Simulation summary

germanium (Ge), biaxially strained by -1.5% in the (001) plane by PBEsol => average DOS within approximately ±0.2 eV of the Fermi level 0.017 states/eV per atom, arithmetic mean of the Voigt and Reuss shear moduli 49.21 GPa, Young's modulus (Voigt–Reuss–Hill average) 120.9 GPa, ΔE vs. the undeformed cell 4.406 meV/atom, avg. in-plane stress (+ = tension) -2.009 GPa, Voigt-Reuss-Hill Poisson ratio ν_VRH 0.229 [measured: unstrained Ge (Fd-3m): Young's modulus 130 GPa; unstrained Ge (cubic, Fd-3m): shear modulus 53.82 GPa (298 K), Poisson's ratio 0.278]
Ti2CS (P63/mmc) by PBEsol => E_f -1.40 eV/atom
K4ZnAsP (R3m, rhombohedral) by PET-OMAD-S (machine-learned potential) => E_f -0.40 eV/atom
CrB-type tungsten monoboride by LDA (VWN) => average DOS within approximately ±0.2 eV of the Fermi level 0.402 states/eV per atom, avg. Fermi velocity vF 6.554 10⁵ m/s